Calculated properties

formula	system	theory	remark	result
non-crystalline Nb2O5	one He atom, saddle-point configuration at one amorphous cell's Nb6O6 ring bottleneck, nearest atom 1.99 Å from the center in the gas-free matrix, minimum penetrant–matrix distance He–O 2.20 Å	r2SCAN+rVV10	a learned potential made the glass	highest harmonic frequency of the guest (host atoms fixed) 580 cm-1; 2nd highest guest harmonic frequency in the frozen-host approximation 380 cm-1
amorphous Si4O5N2	one CH4 molecule, at one cell's lowest site, centred 3.21 Å from the nearest atom of the undisturbed glass, closest contact H to O 2.49 Å, at rest	r2SCAN+rVV10	a learned potential made the glass	harmonic vibrational frequency of the guest's 13th highest mode with the glass atoms frozen 130 cm-1
carbon-doped oxide (SiCOH) with one CH3 for every three Si (amorphous Si30C10O55H30 model)	one He atom, guest stationary in the most stable position of one cell, its centre 2.98 Å from the nearest atom of the empty glass, nearest guest–host pair He–O at 2.99 Å	r2SCAN+rVV10	the glass is a bond-switching model	highest harmonic frequency of the guest (host atoms fixed) 110 cm-1; 2nd highest guest harmonic frequency in the frozen-host approximation 80 cm-1
non-crystalline Ta2O5	one H2 molecule, saddle-point configuration at one amorphous cell's Ta6O6 ring bottleneck, nearest atom 1.74 Å from the center in the gas-free matrix, minimum penetrant–matrix distance H–O 2.11 Å	r2SCAN+rVV10	a learned potential made the glass; bonds of the glass change	highest harmonic frequency of the guest (host atoms fixed) 4460 cm-1; 2nd highest guest harmonic frequency in the frozen-host approximation 790 cm-1; 3rd highest harmonic frequency of the guest (host atoms fixed) 760 cm-1; harmonic vibrational frequency of the guest's 4th highest mode with the glass atoms frozen 480 cm-1; harmonic vibrational frequency of the guest's 5th highest mode with the glass atoms frozen 250 cm-1
amorphous TiO2	one H2O molecule, at one cell's lowest site, centred 2.39 Å from the nearest atom of the undisturbed glass, closest contact H to O 1.56 Å, at rest	r2SCAN+rVV10	a learned potential made the glass; for the intact gas, which may also react with the glass	highest harmonic frequency of the guest (host atoms fixed) 3610 cm-1; 2nd highest guest harmonic frequency in the frozen-host approximation 3020 cm-1; 3rd highest harmonic frequency of the guest (host atoms fixed) 1610 cm-1; harmonic vibrational frequency of the guest's 4th highest mode with the glass atoms frozen 880 cm-1; harmonic vibrational frequency of the guest's 5th highest mode with the glass atoms frozen 720 cm-1; harmonic vibrational frequency of the guest's 6th highest mode with the glass atoms frozen 600 cm-1
non-crystalline AlN	one Ar atom, guest stationary in the most stable position of one cell, its centre 2.49 Å from the nearest atom of the empty glass, nearest guest–host pair Ar–Al at 2.58 Å	r2SCAN+rVV10	a learned potential made the glass	highest harmonic frequency of the guest (host atoms fixed) 250 cm-1; 2nd highest guest harmonic frequency in the frozen-host approximation 200 cm-1; 3rd highest harmonic frequency of the guest (host atoms fixed) 160 cm-1
hydrogenated amorphous silicon carbonitride (SiCN:H) with 21% H (modelled as Si46N32C26H28)	one CH4 molecule, at one cell's bottleneck, in a ring of 11 Si, 5 C and 6 N atoms, centred 1.82 Å from the nearest atom of the undisturbed glass, closest contact H to H 1.73 Å, at the transition state	r2SCAN+rVV10	the glass is a bond-switching model; for the intact gas, which may also react with the glass	harmonic vibrational frequency of the guest's 7th highest mode with the glass atoms frozen 1340 cm-1; harmonic vibrational frequency of the guest's 8th highest mode with the glass atoms frozen 1340 cm-1; harmonic vibrational frequency of the guest's 9th highest mode with the glass atoms frozen 1330 cm-1; harmonic vibrational frequency of the guest's 10th highest mode with the glass atoms frozen 590 cm-1; harmonic vibrational frequency of the guest's 11th highest mode with the glass atoms frozen 400 cm-1; harmonic vibrational frequency of the guest's 12th highest mode with the glass atoms frozen 340 cm-1
amorphous SiOCN with 11% H (modelled as Si40O40N18C10H14)	one CO2 molecule, at one cell's lowest site, centred 2.93 Å from the nearest atom of the undisturbed glass, closest contact O to H 2.40 Å, at rest	r2SCAN+rVV10	the glass is a bond-switching model; for the intact gas, which may also react with the glass	harmonic vibrational frequency of the guest's 7th highest mode with the glass atoms frozen 70 cm-1; harmonic vibrational frequency of the guest's 8th highest mode with the glass atoms frozen 60 cm-1; harmonic vibrational frequency of the guest's 9th highest mode with the glass atoms frozen 50 cm-1
SiO2 (amorphous, Si:OH = 6:1, model formula Si36O75H6)	one H2 molecule, saddle-point configuration at one amorphous cell's Si11O11 ring bottleneck, nearest atom 2.32 Å from the center in the gas-free matrix, minimum penetrant–matrix distance H–O 2.25 Å	r2SCAN+rVV10	the glass is a bond-switching model	highest harmonic frequency of the guest (host atoms fixed) 4450 cm-1; 2nd highest guest harmonic frequency in the frozen-host approximation 600 cm-1; 3rd highest harmonic frequency of the guest (host atoms fixed) 380 cm-1; harmonic vibrational frequency of the guest's 4th highest mode with the glass atoms frozen 240 cm-1
amorphous hydrogenated silicon carbonitride (a-SiCN:H) containing 39 at.% hydrogen (Si36N22C28H54 model)	one N2 molecule, at one cell's bottleneck, in a ring of 12 Si, 5 C and 7 N atoms, centred 1.42 Å from the nearest atom of the undisturbed glass, closest contact N to H 2.06 Å, at the transition state	r2SCAN+rVV10	the glass is a bond-switching model	highest harmonic frequency of the guest (host atoms fixed) 2470 cm-1; 2nd highest guest harmonic frequency in the frozen-host approximation 290 cm-1; 3rd highest harmonic frequency of the guest (host atoms fixed) 250 cm-1; harmonic vibrational frequency of the guest's 4th highest mode with the glass atoms frozen 210 cm-1; harmonic vibrational frequency of the guest's 5th highest mode with the glass atoms frozen 180 cm-1
amorphous Si-O-C network in which 9% of the atoms are C and none are H (model stoichiometry Si42C10O64)	one NO molecule, saddle-point configuration at one amorphous cell's Si9O9 ring bottleneck, nearest atom 2.42 Å from the center in the gas-free matrix, minimum penetrant–matrix distance N–O 2.52 Å	r2SCAN+rVV10	the glass is a bond-switching model; the search can miss sites where the gas takes an electron or reacts	highest harmonic frequency of the guest (host atoms fixed) 1980 cm-1; 2nd highest guest harmonic frequency in the frozen-host approximation 210 cm-1; 3rd highest harmonic frequency of the guest (host atoms fixed) 170 cm-1; harmonic vibrational frequency of the guest's 4th highest mode with the glass atoms frozen 160 cm-1; harmonic vibrational frequency of the guest's 5th highest mode with the glass atoms frozen 120 cm-1
hydrogenated amorphous silicon carbide (SiC:H) with 42% H (modelled as Si40C44H60)	one Xe atom, at one cell's lowest site, centred 2.22 Å from the nearest atom of the undisturbed glass, closest contact Xe to H 2.44 Å, at rest	r2SCAN+rVV10	the glass is a bond-switching model	highest harmonic frequency of the guest (host atoms fixed) 120 cm-1; 2nd highest guest harmonic frequency in the frozen-host approximation 70 cm-1; 3rd highest harmonic frequency of the guest (host atoms fixed) 50 cm-1
carbon-doped oxide (SiCOH) with two CH3 for every three Si (amorphous Si27C18O45H54 model)	one Kr atom, at the top of the barrier in one periodic cell's bottleneck, closest contact 2.74 Å between Kr of the gas and H of the glass, opening centred 1.68 Å from the nearest atom of the undisturbed structure	r2SCAN+rVV10	the glass is a bond-switching model	highest harmonic frequency of the guest (host atoms fixed) 90 cm-1; 2nd highest guest harmonic frequency in the frozen-host approximation 60 cm-1
hydrogenated a-Si containing 10 atomic percent hydrogen (represented by H12Si108)	one Ar atom, transition state at the bottleneck of one cell, ring of 16 Si atoms, centered 1.36 Å from the nearest atom of the unperturbed glass, shortest contact Ar–H 2.23 Å	r2SCAN+rVV10	a learned potential made the glass	highest harmonic frequency of the guest (host atoms fixed) 240 cm-1; 2nd highest guest harmonic frequency in the frozen-host approximation 160 cm-1
hydrogenated amorphous carbon (a-C:H, 36 at.% H, C96H54 cell)	one CH4 molecule, guest stationary in the most stable position of one cell, its centre 2.63 Å from the nearest atom of the empty glass, nearest guest–host pair H–H at 2.10 Å	r2SCAN+rVV10	the glass is a bond-switching model	harmonic vibrational frequency of the guest's 13th highest mode with the glass atoms frozen 140 cm-1; harmonic vibrational frequency of the guest's 14th highest mode with the glass atoms frozen 130 cm-1
fluorine-doped silicate glass (SiOF) with 7 at% F (Si36F8O68 supercell)	one HCl molecule, guest stationary in the most stable position of one cell, its centre 3.09 Å from the nearest atom of the empty glass, nearest guest–host pair H–O at 2.14 Å	r2SCAN+rVV10	the glass is a bond-switching model	highest harmonic frequency of the guest (host atoms fixed) 2820 cm-1; 2nd highest guest harmonic frequency in the frozen-host approximation 360 cm-1; 3rd highest harmonic frequency of the guest (host atoms fixed) 290 cm-1; harmonic vibrational frequency of the guest's 4th highest mode with the glass atoms frozen 110 cm-1; harmonic vibrational frequency of the guest's 5th highest mode with the glass atoms frozen 90 cm-1; harmonic vibrational frequency of the guest's 6th highest mode with the glass atoms frozen 50 cm-1
non-crystalline La2O3	one H2O molecule, guest stationary in the most stable position of one cell, its centre 2.45 Å from the nearest atom of the empty glass, nearest guest–host pair H–O at 1.51 Å	r2SCAN+rVV10	a learned potential made the glass; bonds of the glass change; for the intact gas, which may also react with the glass; the energy may include a settling of the glass	highest harmonic frequency of the guest (host atoms fixed) 2690 cm-1; 2nd highest guest harmonic frequency in the frozen-host approximation 2380 cm-1; 3rd highest harmonic frequency of the guest (host atoms fixed) 1600 cm-1; harmonic vibrational frequency of the guest's 4th highest mode with the glass atoms frozen 1340 cm-1; harmonic vibrational frequency of the guest's 5th highest mode with the glass atoms frozen 1000 cm-1; harmonic vibrational frequency of the guest's 6th highest mode with the glass atoms frozen 880 cm-1
borophosphosilicate glass with three B and two P to 14 Si (modelled as Si28B6P4O75)	one HF molecule, at one cell's lowest site, centred 2.12 Å from the nearest atom of the undisturbed glass, closest contact H to O 1.47 Å, at rest	r2SCAN+rVV10	the glass is a bond-switching model; for the intact gas, which may also react with the glass	highest harmonic frequency of the guest (host atoms fixed) 2710 cm-1; 2nd highest guest harmonic frequency in the frozen-host approximation 1030 cm-1; 3rd highest harmonic frequency of the guest (host atoms fixed) 920 cm-1; harmonic vibrational frequency of the guest's 4th highest mode with the glass atoms frozen 310 cm-1; harmonic vibrational frequency of the guest's 5th highest mode with the glass atoms frozen 200 cm-1; harmonic vibrational frequency of the guest's 6th highest mode with the glass atoms frozen 150 cm-1
densified non-crystalline SiO2	one CH4 molecule, guest stationary in the most stable position of one cell, its centre 2.91 Å from the nearest atom of the empty glass, nearest guest–host pair H–O at 2.46 Å	r2SCAN+rVV10	the glass is a bond-switching model	harmonic vibrational frequency of the guest's 7th highest mode with the glass atoms frozen 1330 cm-1; harmonic vibrational frequency of the guest's 8th highest mode with the glass atoms frozen 1320 cm-1; harmonic vibrational frequency of the guest's 9th highest mode with the glass atoms frozen 1310 cm-1; harmonic vibrational frequency of the guest's 10th highest mode with the glass atoms frozen 380 cm-1; harmonic vibrational frequency of the guest's 11th highest mode with the glass atoms frozen 250 cm-1; harmonic vibrational frequency of the guest's 12th highest mode with the glass atoms frozen 230 cm-1
methyl-terminated OSG (SiCOH) with Me/Si = 1.0 (Si22C22O33H66 cell)	one H2 molecule, TS structure, migration bottleneck in one model cell, d(center–nearest atom) = 1.32 Å in the pristine glass, shortest contact r(H···H) = 2.02 Å	r2SCAN+rVV10	the glass is a bond-switching model	highest harmonic frequency of the guest (host atoms fixed) 4410 cm-1; 2nd highest guest harmonic frequency in the frozen-host approximation 470 cm-1; 3rd highest harmonic frequency of the guest (host atoms fixed) 360 cm-1; harmonic vibrational frequency of the guest's 4th highest mode with the glass atoms frozen 310 cm-1; harmonic vibrational frequency of the guest's 5th highest mode with the glass atoms frozen 200 cm-1
hybrid organosilica glass (SiCOH) with CH2 substituted for one in four bridging oxygens (simulation cell Si32C16O48H32)	one NH3 molecule, transition state at the bottleneck of one cell, ring of 8 Si, 3 C and 5 O atoms, centered 2.3 Å from the nearest atom of the unperturbed glass, shortest contact H–H 1.88 Å	r2SCAN+rVV10	the glass is a bond-switching model	harmonic vibrational frequency of the guest's 7th highest mode with the glass atoms frozen 370 cm-1; harmonic vibrational frequency of the guest's 8th highest mode with the glass atoms frozen 350 cm-1; harmonic vibrational frequency of the guest's 9th highest mode with the glass atoms frozen 260 cm-1; harmonic vibrational frequency of the guest's 10th highest mode with the glass atoms frozen 200 cm-1; harmonic vibrational frequency of the guest's 11th highest mode with the glass atoms frozen 160 cm-1
Si32P4O74 supercell representing PSG with Si/P = 8	one CO2 molecule, guest stationary in the most stable position of one cell, its centre 2.78 Å from the nearest atom of the empty glass, nearest guest–host pair C–O at 2.82 Å	r2SCAN+rVV10	the glass is a bond-switching model	harmonic vibrational frequency of the guest's 7th highest mode with the glass atoms frozen 70 cm-1; harmonic vibrational frequency of the guest's 8th highest mode with the glass atoms frozen 50 cm-1; harmonic vibrational frequency of the guest's 9th highest mode with the glass atoms frozen 30 cm-1
amorphous Si2N2O	one H2 molecule, at one cell's bottleneck, in a ring of 5 Si, 3 N and 2 O atoms, centred 1.5 Å from the nearest atom of the undisturbed glass, closest contact H to O 1.89 Å, at the transition state	r2SCAN+rVV10	a learned potential made the glass	highest harmonic frequency of the guest (host atoms fixed) 4330 cm-1; 2nd highest guest harmonic frequency in the frozen-host approximation 1210 cm-1; 3rd highest harmonic frequency of the guest (host atoms fixed) 960 cm-1; harmonic vibrational frequency of the guest's 4th highest mode with the glass atoms frozen 770 cm-1; harmonic vibrational frequency of the guest's 5th highest mode with the glass atoms frozen 510 cm-1
amorphous SiBCN with 8 at.% H (Si28B24N54C8H10 model)	one CH4 molecule, at one cell's bottleneck, in a ring of 4 Si, 3 B and 7 N atoms, centred 1.54 Å from the nearest atom of the undisturbed glass, closest contact H to B 1.56 Å, at the transition state	r2SCAN+rVV10	the glass is a bond-switching model; for the intact gas, which may also react with the glass	harmonic vibrational frequency of the guest's 13th highest mode with the glass atoms frozen 450 cm-1; harmonic vibrational frequency of the guest's 14th highest mode with the glass atoms frozen 430 cm-1
silicon-rich amorphous SiN:H network in which H makes up 13% of the atoms (Si52N56H16 cell)	one H2O molecule, guest stationary in the most stable position of one cell, its centre 2.32 Å from the nearest atom of the empty glass, nearest guest–host pair H–N at 1.83 Å	r2SCAN+rVV10	the glass is a bond-switching model; for the intact gas, which may also react with the glass	harmonic vibrational frequency of the guest's 7th highest mode with the glass atoms frozen 290 cm-1; harmonic vibrational frequency of the guest's 8th highest mode with the glass atoms frozen 240 cm-1; harmonic vibrational frequency of the guest's 9th highest mode with the glass atoms frozen 190 cm-1
non-crystalline HfSiO4	one He atom, guest stationary in the most stable position of one cell, its centre 2.7 Å from the nearest atom of the empty glass, nearest guest–host pair He–O at 2.72 Å	r2SCAN+rVV10	a learned potential made the glass	highest harmonic frequency of the guest (host atoms fixed) 190 cm-1; 2nd highest guest harmonic frequency in the frozen-host approximation 100 cm-1; 3rd highest harmonic frequency of the guest (host atoms fixed) 60 cm-1
amorphous Si3N4	one Ne atom, at one cell's lowest site, centred 2.7 Å from the nearest atom of the undisturbed glass, closest contact Ne to N 2.72 Å, at rest	r2SCAN+rVV10	a learned potential made the glass	highest harmonic frequency of the guest (host atoms fixed) 200 cm-1; 2nd highest guest harmonic frequency in the frozen-host approximation 170 cm-1; 3rd highest harmonic frequency of the guest (host atoms fixed) 90 cm-1